Computed values

Q: What does r2SCAN give for Ni3Rh5Pt [Cmmm]?
A: The volume per atom is 13.0 Å³/atom.

Task: estimate the PBE result for Fe2VAs [I4/mmm, no. 139].
Answer: volume per atom 11.9 Å³/atom

Task: estimate the r2SCAN result for ZnPt6Mn [Fm-3m, no. 225].
Answer: volume per atom 14.9 Å³/atom

Q: What does r2SCAN give for Nb3Li2S6 [R3m, no. 160]?
A: The volume per atom is 17.1 Å³/atom.